First-principles data

## interstitial C near the interface of SiO2 on 4H-SiC(11-20), 0.7 Å into the 4H-SiC from interface 2, bonded to 1 C + 3 Si at charge +2, bonded to 1 C + 3 Si at charge -2
HSE results
remark: one site in one model; includes a wider rearrangement of the stack; the defect moves or rebonds away from this site; its depth differs with its charge; this method missed its lab check; includes rebonding
vertical level above valence band of 4H-SiC (charge +1 to 0): 2.04 eV
relaxation energy after the vertical transition (charge +1 to 0): 0.97 eV
mass-weighted displacement ΔQ between the charge states (+1/0): 22.6 amu^½ Å